According to r²SCAN, Li8Mg4Hg3ZnP8 (space group Pm) has a bulk modulus of 54 GPa.
At the GGA-PBEsol level, Ni2ZnIn (space group Fm-3m, #225) shows a bulk modulus of 153 GPa.
According to r²SCAN+rVV10, GeOsS (space group P212121) has a bulk modulus of 173 GPa.
According to r²SCAN, Ho6WO12 (space group R-3, #148) has a bulk modulus of 163 GPa.
According to r²SCAN, Pd8Ge (space group Cmmm) has a bulk modulus of 172 GPa.
According to GGA-PBEsol, LiSr2AlSn2 (space group Ibam, #72) has a bulk modulus of 38 GPa.
At the r²SCAN level, Ba3SnTe4Br2 (space group Cmc21, #36) shows a bulk modulus of 23 GPa.
At the r²SCAN level, Sr4Ti4O11 (space group Amm2) shows a bulk modulus of 163 GPa.
According to r²SCAN, Hf4Sb3Te5 (space group Pmm2, #25) has a bulk modulus of 77 GPa.
According to r²SCAN, ZnInPS (space group R3m, #160) has a bulk modulus of 69 GPa.
At the r²SCAN level, Re4Al3 (space group I4/mmm, #139) shows a bulk modulus of 252 GPa.
According to r²SCAN, Cr2C (space group Pbcn, #60) has a bulk modulus of 140 GPa.
According to r²SCAN, CoCu (space group P-3m1, #164) has a bulk modulus of 187 GPa.
According to r²SCAN+U, Hf2MoO6 (space group P-1, #2) has a bulk modulus of 239 GPa.
At the r²SCAN level, MgTiRuS4 (space group Imma) shows a bulk modulus of 89 GPa.
At the r²SCAN level, V3Mo7Se18 (space group R-3m, #166) shows a bulk modulus of 51 GPa.